HISS + transition-state theory with a kT/h prefactor run on a Ga dangling bond (backed by two As and one O) near the interface of Al2O3 on cation-terminated In0.5Ga0.5As(001), 0.5 Å into the In0.5Ga0.5As from interface 1, the upper cation-terminated (001) face of In0.5Ga0.5As against Al2O3, total charge 0, reaction: Ga-H + H2O → Ga-OH + H2 (remark: one path at one site in one model; the products have a lower arrangement; not checked against measurements) finished: log10 of the reverse-reaction rate per second with zero-point vibrational energy correction, 125 °C = -1.9, log10 of the reverse-reaction rate per second with zero-point vibrational energy correction, 400 °C = 4.4
HISS + one-dimensional multiphonon theory with HSE06 coupling run on wurtzite aluminum nitride, (Si_{Al}–V_{N}) defect complex, net magnetization 1 μB (q = -1), 0 μB (q = -2), metastable geometry for q = -2 (remark: one charge is never the lowest (negative U); depends on where the coupling is taken; such values missed their lab check badly, and real capture can be far faster) finished: electron capture cross section by direct multiphonon emission at 300 K for the defect in charge state -1 = 9e-20 cm²
r2SCAN with half a core hole run on a-InGaZnO (In:Ga:Zn = 3:2:1), O atom (neighbours Ga at 1.85 Å (which has 4 O), In at 2.21 Å (5 O), In at 2.28 Å (6 O), In at 2.32 Å (6 O)), melt-quench model no. 2, without defects, 1 eV smearing, energy calibration from the experimental ZnO peak position (remark: such values missed their lab check; a learned potential made the glass) finished: X-ray absorption onset E_onset at the O K edge (0.25 Mb criterion) = 532.21 eV, absorption-weighted mean photon energy ⟨E⟩ at the O K edge from 528 to 548 eV = 538.56 eV, X-ray absorption peak energy Ep (O K edge, 1st of 2 peaks) = 534.3 eV, photon energy of O K-edge absorption peak 2 of 2 = 536.3 eV
HSE06 on r2SCAN geometries run on a-InGaZnO (In:Ga:Zn = 2:1:3), metal with a share of the trapped electrons at an O vacancy (charge 0) (remark: such values missed their lab check, which had only other elements; a learned potential made the glass; some sites may ionize in a larger cell; some sites include a lasting rearrangement of the glass) finished: mean absolute nuclear quadrupole coupling constant C_Q of indium-115 across the 5 sites with 5 bonded oxygen neighbours = 235 MHz
optB88-vdW//rev-vdW-DF2 run on reaction Pt(CH3)2(cod)(g) + (CH3)3CNH2(g) → Pt(s) + CH3C(CH2)NH2(g) + 11/2 C2H4(g), cod: 1,5-cyclooctadiene (remark: this method missed its lab check, putting depositions too far uphill) finished: ΔEel for the reaction = 3.48 eV, ΔG_rxn (200 °C, each gas at 1 bar) = -0.64 eV, ΔG_rxn (300 °C, each gas at 1 bar) = -1.41 eV, ΔG_rxn (400 °C, each gas at 1 bar) = -2.18 eV
r²SCAN run on diamond cubic Si (space group Fd-3m), B on Si's site next to Pt on Si's site, in its lowest form at each charge finished: (0/-) CTL above the VBM = 0.57 eV, linear pressure coefficient of ε(0/-1) − E_VBM = -8 meV/GPa, pressure derivative of the (0/-1) level depth below the conduction-band minimum = -9 meV/GPa
rev-vdW-DF2 run on ligand dissociation step Al(N(CH3)2)F_ads → AlF_ads + N(CH3)2_ads on the Al-terminated Ni2Al3(10-11) slab finished: breaking Al-N bond distance at the TS = 2.91 Å, abs(ν_imag) at the TS, rigid slab = 156 1/cm, ZPVE correction to the forward barrier height = -0.05 eV
r²SCAN run on amorphous In-Ga-Zn oxide (In:Ga:Zn = 1:4:1), O atom (bonded to 1 In, 1 Ga and 2 Zn; 3.37 Å from the defect) at an O vacancy (charge +2; the missing O was bonded to 2 Ga and 1 Zn; nearest metals Ga at 1.9 Å, Zn at 2.1 Å, Ga at 2.6 Å, Ga at 3.4 Å and Ga at 3.4 Å) (remark: such values missed their lab check; a learned potential made the glass; includes a lasting rearrangement of the glass) finished: ¹⁷O C_Q = 5.34 MHz, quadrupolar asymmetry = 0.43
r²SCAN run on amorphous In-Ga-Zn oxide (In:Ga:Zn = 1:3:6), Zn atom (with a share of the trapped electrons; neighbours O at 2.02, 2.03 and 2.05 Å; nearest metal Zn at 2.43 Å; 2.4 Å from the defect) at an O vacancy (charge 0; the missing O was bonded to 1 Ga and 3 Zn; nearest metals Zn at 1.5 Å, Ga at 2.2 Å, Zn at 2.4 Å, Zn at 2.6 Å and Ga at 3.1 Å) (remark: a learned potential made the glass; it may ionize in a larger cell) finished: change in atomic-sphere s occupancy Δns (same atom, with the defect minus without) = 0.09
harmonic transition-state theory on r2SCAN+rVV10//rev-vdW-DF2 run on the reaction CH2OH* → CH2* + OH* on Al-terminated NiAl(100) (remark: the same calculation in rev-vdW-DF2 missed its lab check on barriers) finished: 200 °C forward rate constant, log10(k/s⁻¹) = 7.9, 300 °C forward rate constant, log10(k/s⁻¹) = 8.9, 400 °C forward rate constant, log10(k/s⁻¹) = 9.6, log10 of the reverse rate constant in s⁻¹ at 300 °C, per site at unit coverages = -8.1
binary-encounter-Bethe (BEB) theory on G0W0 levels//ωB97X-D3(BJ) run on gaseous SiMe3(NMe2), name: (dimethylamino)trimethylsilane (DMATMS) (remark: not checked against measurements) finished: total electron impact ionisation cross-section at 70 eV = 21.8 Å², total electron impact ionisation cross-section at 100 eV = 21.0 Å², total electron impact ionisation cross-section at 200 eV = 16.4 Å², total electron impact ionisation cross-section at 500 eV = 9.44 Å², total electron impact ionisation cross-section at 1000 eV = 5.68 Å²
optB88-vdW//rev-vdW-DF2 run on the reaction Mo(NH3)(CO)4* → Mo(CO)4* + NH3* on Mo/N-terminated β-Mo2N(001) (remark: this method puts whole depositions too far uphill; a bond is so stretched that an adsorbate may be little more than its pieces; a ligand is bound by another atom than usual; the program warned about an electronic state) finished: ΔE of reaction with adsorbates at infinite separation = 0.13 eV